Calculated properties

1. ClLaN [No. 12]: r2SCAN+rVV10 formation energy -2.04 eV/atom
2. LaLiSb [No. 139]: DFT-r2SCAN theoretical density 5.30 g/cc, energy relative to competing phases 55 meV atom⁻¹, atomization energy per atom 3.71 eV/atom, electronic density of states at the Fermi level N(EF) 0.59 per eV per atom
3. B2 MgRh, (100) surface plane: DFT-r2SCAN specific surface energy 1.92 J m-2
4. N2ThY [No. 141], (001) surface plane: DFT-r2SCAN E_vac − EF 1.90 eV
5. Nb3Os2CuSn3 [Cc]: DFT-r2SCAN net magnetic moment μ 0.00 μB per atom
6. ScSn2 [No. 141]: DFT-r2SCAN net magnetic moment μ 0.00 μB per atom
7. ThCoSi [I41md]: r2SCAN+rVV10 formation energy -0.61 eV/atom
8. B2Mg3O6 [No. 167]: DFT-r2SCAN net magnetic moment μ 0.00 μB per atom